r2SCAN+D3(BJ) predicts that Ti2Ir2SiGe in Pmn21 (remark: doubtful: it includes the strain energy of another functional's geometry) has an energy of mixing from TiIrSi and TiIrGe in the Pnma structure of 2.388 meV/atom.